Lu16TaV15O64 (space group I-4m2) by HSE06 → computed energy gap including spin-orbit interaction 4.53 eV
orthorhombic Ti₄Zr₄Pb₇BaO₂₄ (space group Fmm2, No. 42) by r2SCANh → computed energy gap including spin-orbit interaction 3.29 eV, D_calc 7.78 g/cc, energy relative to competing phases 33 meV/atom
Sr24InSb8O3(BO3)7 (space group P-6m2) by r2SCANh → computed energy gap including spin-orbit interaction 2.52 eV, D_calc 4.38 g/cc, energy relative to competing phases 63 meV/atom
monoclinic Ba₂₄Cr₇O₄₈Se (space group Cm, No. 8) by HSE06 → computed energy gap including spin-orbit interaction 1.87 eV
triclinic SrPt₇S₈O₃₂ (space group P1̄, No. 2) by HSE06 → computed energy gap including spin-orbit interaction 3.50 eV, D_calc 4.97 g/cc, energy relative to competing phases 39 meV/atom
Ag15CuAl16Se8S24 (space group P1) by r2SCANh → computed energy gap including spin-orbit interaction 2.73 eV, D_calc 4.18 g/cc, energy relative to competing phases 7 meV/atom
SrMg8Hg3Zn4S16 (space group I-4m2) by r2SCANh → computed energy gap including spin-orbit interaction 2.90 eV, D_calc 3.74 g/cc, energy relative to competing phases 65 meV/atom
tetragonal SnZn₁₂Mg₃Se₁₆ (space group I4̄m2, No. 119) by r2SCANh → computed energy gap including spin-orbit interaction 0.89 eV, D_calc 4.80 g/cc, energy relative to competing phases 55 meV/atom